Calculated properties

According to HSE06 hybrid DFT, AlZn3 (Pm-3m) (on the lattice of AlPd3) has a near-Fermi-level density of states (DOS, window half-width ≈ 0.2 eV) of 0.233 states/eV per atom and a mean Fermi velocity ⟨v_F⟩ of 15.57 10⁵ m/s.
According to r2SCAN meta-GGA, InAl2NAs2 (Cm) has a near-Fermi-level density of states (DOS, window half-width ≈ 0.2 eV) of 0.038 states/eV per atom.
At the r2SCAN+D3(BJ) level, TaWCSe2 (P3m1) shows a near-Fermi-level density of states (DOS, window half-width ≈ 0.2 eV) of 0.369 states/eV per atom.
At the r2SCAN meta-GGA level, Mg4ZnGa (I422) shows a near-Fermi-level density of states (DOS, window half-width ≈ 0.2 eV) of 0.365 states/eV per atom.
According to TM, Al4AsS3 (I4/mmm) has a near-Fermi-level density of states (DOS, window half-width ≈ 0.2 eV) of 0.329 states/eV per atom.
At the DFT (PBEsol) level, tetragonal Ru3Cu3NbTa (#99) (lattice parameters set to TaNbCu3Al3 values) shows a near-Fermi-level density of states (DOS, window half-width ≈ 0.2 eV) of 0.785 states/eV per atom.
At the r2SCAN+rVV10 level, orthorhombic NbTa2Si (#40) shows a near-Fermi-level density of states (DOS, window half-width ≈ 0.2 eV) of 1.036 states/eV per atom.
At the LAK level, hexagonal Al3Ir2La (#191) shows a near-Fermi-level density of states (DOS, window half-width ≈ 0.2 eV) of 0.528 states/eV per atom.
According to rVV10, Al2LaPtGa (I4mm) has a near-Fermi-level density of states (DOS, window half-width ≈ 0.2 eV) of 0.496 states/eV per atom.
According to r2SCAN meta-GGA, trigonal GeSi2C2Sn (#156) has a near-Fermi-level density of states (DOS, window half-width ≈ 0.2 eV) of 0.120 states/eV per atom.
At the HSE06 hybrid DFT level, Ti4InSnC2 (P-6m2) shows a near-Fermi-level density of states (DOS, window half-width ≈ 0.2 eV) of 0.287 states/eV per atom.
According to HISS, full-Heusler GaCo2Fe has a near-Fermi-level density of states (DOS, window half-width ≈ 0.2 eV) of 0.417 states/eV per atom, a spin polarization around the Fermi energy of -49.01 % and a maximum local spin moment of 3.334 μB.